Computed values

Within r2SCAN meta-GGA, hexagonal LaPd6P4 [P-6m2] is found to have a La 5d electron count per atom (filled states) of 2.3, a barycentre of the filled part of the La 5d band referenced to the Fermi energy of -3.50 eV, a La 4f electron count per atom (filled states) of 0.2, a barycentre of the filled part of the La 4f band referenced to the Fermi energy of -2.67 eV, a Pd 4d electron count per atom (filled states) of 9.2 and a barycentre of the filled part of the Pd 4d band referenced to the Fermi energy of -3.75 eV. Within r2SCAN+rVV10, tetragonal Ba3PbBr8 [I4/mmm] is found to have a mean net atomic charge of Ba from Bader analysis of 1.58 e, a mean net atomic charge of Pb from Bader analysis of 1.29 e and a mean net atomic charge of Br from Bader analysis of -0.75 e. rhombohedral Pt2SbTe [R3m] was studied in r2SCAN+rVV10, where its volume-normalized absorption cross section of a small nanosphere in water (400–700 nm) equals 17 μm²/μm³ and its volume-normalized absorption cross section of a small nanosphere in water (700–1350 nm) equals 3.8 μm²/μm³. tetragonal Ca7Bi3N2 [I4/mmm] was studied in r2SCAN+rVV10, where its spectral reflectance R(λ) at 450 nm equals 32 %, its spectral reflectance R(λ) at 550 nm equals 24 %, its spectral reflectance R(λ) at 633 nm equals 20 % and its spectral reflectance R(λ) at 650 nm equals 19 %.